Calculated properties

| compound | space group | functional | calculated band gap [eV] |
|---|---|---|---|
| triclinic CoFe(PO₄)₂ | P1 | HSE06 hybrid DFT | 1.72 |
| trigonal Y₂CmN₃ | P3̄m1 | HSE06 hybrid DFT | 0.00 |